Computed values

crystal  symmetry  case  theory  remark  result
TaN  P-6m2  free-standing (0001) nanofilm (thickness 1.3 nm), 9 atomic layers, Ta-terminated on both sides, ordered N adlayer of 6.7 atoms/nm² on the top surface, T = 300 K, transport along [1-100]  PBEsol + non-self-consistent spin-orbit coupling on rescaled r2SCAN geometries  not checked against measurements; a slightly lower magnetic state may exist  ballistic electrical conductance per unit transverse length 6.95 G₀/nm; ballistic conductance per unit area 0.417 ×10¹⁵ S/m²; bulk-normalized ballistic conductance per area 22.0; (σ/τ)/(σ/τ)_bulk at equal constant τ 20.0
PtAl2  Fm-3m  free-standing (100) nanofilm (thickness 0.79 nm), thickness 5 atomic layers, two Al-terminated surfaces, T = 300 K, I ∥ [001]  PBEsol on rescaled r2SCAN geometries  not checked against measurements  conductance per unit width in the ballistic limit (Fermi energy shifted by -0.2 eV) 7.92 G₀/nm; conductance per unit width in the ballistic limit (Fermi energy shifted by -0.1 eV) 8.33 G₀/nm; conductance per unit width in the ballistic limit (Fermi energy shifted by +0.1 eV) 8.53 G₀/nm; conductance per unit width in the ballistic limit (Fermi energy shifted by +0.2 eV) 8.42 G₀/nm
TiSi2  Cmcm  free-standing 4.96 nm thick (010) film, 36 atomic layers, both faces Si-terminated and cut 1.99 Å above the next Ti layer, 300 K, current along [100]  DFT (r2SCAN)  not checked against measurements  conductance per unit width in the ballistic limit (Fermi energy shifted by -0.2 eV) 26.4 G₀/nm; conductance per unit width in the ballistic limit (Fermi energy shifted by -0.1 eV) 25.4 G₀/nm; conductance per unit width in the ballistic limit (Fermi energy shifted by +0.1 eV) 21.8 G₀/nm; conductance per unit width in the ballistic limit (Fermi energy shifted by +0.2 eV) 21.4 G₀/nm
MoP  P-6m2  free-standing 3.02 nm thick (0001) film, 19 atomic layers, both faces Mo-terminated, with 5.5 F atoms/nm² adsorbed in an ordered layer on the top face, 300 K, current along [1-100]  RPBE on rescaled r2SCAN geometries  not checked against measurements  conductance per unit width in the ballistic limit (Fermi energy shifted by -0.2 eV) 22.7 G₀/nm; conductance per unit width in the ballistic limit (Fermi energy shifted by -0.1 eV) 22.7 G₀/nm; conductance per unit width in the ballistic limit (Fermi energy shifted by +0.1 eV) 21.4 G₀/nm; conductance per unit width in the ballistic limit (Fermi energy shifted by +0.2 eV) 20.8 G₀/nm
Co  P6_3/mmc  free-standing (10-10) nanofilm (thickness 1.7 nm), 16 atomic layers, both surfaces Co-terminated and cleaved 0.71 Å above the next layer, T = 300 K, transport along [0001]  RPBE on rescaled PBEsol geometries  not checked against measurements  ballistic electrical conductance per unit transverse length 23.0 G₀/nm; ballistic conductance per unit area 1.02 ×10¹⁵ S/m²; bulk-normalized ballistic conductance per area 0.767; (σ/τ)/(σ/τ)_bulk at equal constant τ 0.700; ratio of majority-spin to total ballistic conductance 37 %
TaC  Fm-3m  free-standing (111) nanofilm (thickness 1.93 nm), thickness 15 atomic layers, two Ta-terminated surfaces, T = 300 K, I ∥ [10-1]  RPBE on rescaled r2SCAN geometries  not checked against measurements  conductance per unit width in the ballistic limit (Fermi energy shifted by -0.2 eV) 13.9 G₀/nm; conductance per unit width in the ballistic limit (Fermi energy shifted by -0.1 eV) 14.9 G₀/nm; conductance per unit width in the ballistic limit (Fermi energy shifted by +0.1 eV) 12.5 G₀/nm; conductance per unit width in the ballistic limit (Fermi energy shifted by +0.2 eV) 13.2 G₀/nm
Cu  Fm-3m  free-standing (100) nanofilm (thickness 1.07 nm), 6 layers of atoms, upper face decorated with ordered nitrogen adatoms (7.8 nm⁻²), J ∥ [011], T = 300 K  PBEsol on rescaled r2SCAN geometries  not checked against measurements  ballistic electrical conductance per unit transverse length 9.39 G₀/nm; ballistic conductance per unit area 0.681 ×10¹⁵ S/m²; bulk-normalized ballistic conductance per area 0.575; (σ/τ)/(σ/τ)_bulk at equal constant τ 0.459; ballistic conductance ratio G/G_clean (same crystallographic direction) 0.595
Os  P6_3/mmc  free-standing (0001) nanofilm (thickness 1.08 nm), 5 layers of atoms, upper face decorated with ordered nitrogen adatoms (7.7 nm⁻²), J ∥ [11-20], T = 300 K  DFT (r2SCAN)  not checked against measurements  ballistic electrical conductance per unit transverse length 15.1 G₀/nm; ballistic conductance per unit area 1.08 ×10¹⁵ S/m²; bulk-normalized ballistic conductance per area 0.920; (σ/τ)/(σ/τ)_bulk at equal constant τ 0.605; ballistic conductance ratio G/G_clean (same crystallographic direction) 0.687
Nb3Al  Pm-3n  free-standing (100) nanofilm (thickness 1.5 nm), 11-atomic-layer film at 300 K, mixed Al–Nb termination at each surface, current flow along the less conducting <100> direction in the film plane  PBEsol on rescaled r2SCAN geometries  not checked against measurements; functionals differ widely on its moments  conductance per unit width in the ballistic limit (Fermi energy shifted by -0.2 eV) 8.09 G₀/nm; conductance per unit width in the ballistic limit (Fermi energy shifted by -0.1 eV) 7.65 G₀/nm; conductance per unit width in the ballistic limit (Fermi energy shifted by +0.1 eV) 6.95 G₀/nm; conductance per unit width in the ballistic limit (Fermi energy shifted by +0.2 eV) 7.13 G₀/nm
PtAl  P2_13  free-standing (100) nanofilm (thickness 1.22 nm), 10 atomic layers, Al/Pt termination on both surfaces, each cut 0.92 Å above the next Al/Pt layer, ordered Cl adlayer on the top surface at 4.2 atoms/nm², T = 300 K, transport along the lower-conductance in-plane <100> direction  DFT (r2SCAN)  not checked against measurements  ballistic electrical conductance per unit transverse length 4.06 G₀/nm; ballistic conductance per unit area 0.258 ×10¹⁵ S/m²; bulk-normalized ballistic conductance per area 1.27; (σ/τ)/(σ/τ)_bulk at equal constant τ 1.10; ballistic conductance ratio G/G_clean (same crystallographic direction) 0.827
TaAs  I4_1md  free-standing (001) nanofilm (thickness 0.59 nm), asymmetric slab of 4 atomic layers, ordered F adlayer (8.4 atoms/nm²) on the Ta-terminated top surface, 300 K, transport along the higher-conductivity in-plane <100> direction  DFT (r2SCAN)  not checked against measurements  conductance per unit width in the ballistic limit (Fermi energy shifted by -0.2 eV) 3.83 G₀/nm; conductance per unit width in the ballistic limit (Fermi energy shifted by -0.1 eV) 4.26 G₀/nm; conductance per unit width in the ballistic limit (Fermi energy shifted by +0.1 eV) 5.16 G₀/nm; conductance per unit width in the ballistic limit (Fermi energy shifted by +0.2 eV) 4.87 G₀/nm
Pd2Al3  P-3m1  free-standing (11-20) nanofilm (thickness 1.48 nm), 7 atomic layers thick, [0001] transport direction, T = 300 K  PBEsol on rescaled r2SCAN geometries  not checked against measurements  ballistic electrical conductance per unit transverse length 10.4 G₀/nm; ballistic conductance per unit area 0.549 ×10¹⁵ S/m²; bulk-normalized ballistic conductance per area 1.19; (σ/τ)/(σ/τ)_bulk at equal constant τ 0.927
Os2Al3  I4/mmm  free-standing (110) nanofilm (thickness 0.66 nm), 3 atomic layers thick, [1-10] transport direction, T = 300 K  PBEsol on rescaled r2SCAN geometries  not checked against measurements  conductance per unit width in the ballistic limit (Fermi energy shifted by -0.2 eV) 6.50 G₀/nm; conductance per unit width in the ballistic limit (Fermi energy shifted by -0.1 eV) 6.68 G₀/nm; conductance per unit width in the ballistic limit (Fermi energy shifted by +0.1 eV) 6.35 G₀/nm; conductance per unit width in the ballistic limit (Fermi energy shifted by +0.2 eV) 5.27 G₀/nm
Cu2Al3  P-3m1  free-standing (11-20) nanofilm (thickness 1.43 nm), 7 atomic layers thick, [1-100] transport direction, T = 300 K  RPBE on rescaled r2SCAN geometries  not checked against measurements  ballistic electrical conductance per unit transverse length 9.37 G₀/nm; ballistic conductance per unit area 0.497 ×10¹⁵ S/m²; bulk-normalized ballistic conductance per area 0.803; (σ/τ)/(σ/τ)_bulk at equal constant τ 0.628
NbAs  I4_1md  free-standing (112) nanofilm (thickness 1.13 nm), thickness: 10 atomic layers, non-equivalent faces, top termination: Nb, top-side adsorbate: N (ordered, 3.2 atoms/nm²), T = 300 K, J ∥ [11-1]  DFT (r2SCAN)  not checked against measurements; magnetic here, unlike the bulk, perhaps spuriously; functionals differ widely on its moments; very sensitive to the Fermi level  conductance per unit width in the ballistic limit (Fermi energy shifted by -0.2 eV) 1.69 G₀/nm; conductance per unit width in the ballistic limit (Fermi energy shifted by -0.1 eV) 2.07 G₀/nm; conductance per unit width in the ballistic limit (Fermi energy shifted by +0.1 eV) 1.49 G₀/nm; conductance per unit width in the ballistic limit (Fermi energy shifted by +0.2 eV) 1.83 G₀/nm
Ta2N  P-3m1  free-standing (0001) nanofilm (thickness 2.94 nm), 18-atomic-layer slab, both surfaces Ta-terminated, unrelaxed spacing of 1.26 Å to the subsurface N layer, T = 300 K, transport along [11-20]  RPBE on rescaled r2SCAN geometries  not checked against measurements  ballistic electrical conductance per unit transverse length 20.8 G₀/nm; ballistic conductance per unit area 0.543 ×10¹⁵ S/m²; bulk-normalized ballistic conductance per area 0.800; (σ/τ)/(σ/τ)_bulk at equal constant τ 0.595